The band of the Si-O stretch of OH bonded to Si (mixed with the motion of the slab's own bonds; the higher in wavenumber of 2 such; 2 modes per cell) at the reacting site after the step O-SiMe3* + SiH2Cl2 → O-SiH2Cl* + SiMe3Cl (earlier: SiMe3(NMe2) binds at O-H and loses NMe2 as HNMe2) on SiO2(101) (α-cristobalite, 4.9 single silanols/nm²) (1.6 nm² per periodic cell) was studied in PBEsol (remark: the product may have lower forms), where its mean length of the bonds involved in the stretch equals 1.634 Å.